Simulation summary

FeB-type lanthanum monosilicide [Pnma] was studied in r²SCAN+rVV10, where its calculated density equals 5.41 g/cm^3, its energy relative to the most stable decomposition products equals 5 meV per atom, its cohesive energy Ec equals 5.34 eV atom⁻¹ and its electronic density of states at the Fermi level N(EF) equals 0.69 per eV per atom. In experiments on LaSi (Pnma), the density is 5.386 g/cm³ (orthorhombic, X-ray density).

Within r2SCAN, BiCd2AlO6 [R3] is found to have a calculated density of 7.44 g/cm^3, an energy relative to the most stable decomposition products of 12 meV per atom and a cohesive energy Ec of 4.17 eV atom⁻¹.

Within r²SCAN+rVV10, Sc3SiTe2 [P-3m1] is found to have a calculated density of 4.88 g/cm^3, an energy relative to the most stable decomposition products of 41 meV per atom, a cohesive energy Ec of 4.92 eV atom⁻¹ and an electronic density of states at the Fermi level N(EF) of 0.39 per eV per atom.

Within r²SCAN+rVV10, ZnBeGe2N4 [Pc] is found to have a calculated density of 5.60 g/cm^3, an energy relative to the most stable decomposition products of 21 meV per atom and a cohesive energy Ec of 4.68 eV atom⁻¹.

chromatite (calcium chromate(VI)) was studied in r²SCAN+rVV10, where its calculated density equals 3.22 g/cm^3, its energy relative to the most stable decomposition products equals -167 meV per atom and its cohesive energy Ec equals 5.46 eV atom⁻¹. Experimentally, CaCrO4 (I41/amd) has a density of 3.142 g/cm³ (chromatite, from unit cell).

Within r²SCAN+rVV10, Pb9TiO11 [P4] (non-spin-polarized) is found to have a calculated density of 9.13 g/cm^3 and a cohesive energy Ec of 4.64 eV atom⁻¹.

Within r2SCAN, Ag2InGaTe4 [I-4] is found to have a calculated density of 5.84 g/cm^3, an energy relative to the most stable decomposition products of 2 meV per atom and a cohesive energy Ec of 2.86 eV atom⁻¹.

Within r²SCAN+U, Ba3CdCr4(PO4)8 [P1] is found to have a calculated density of 3.96 g/cm^3 and an energy relative to the most stable decomposition products of 37 meV per atom.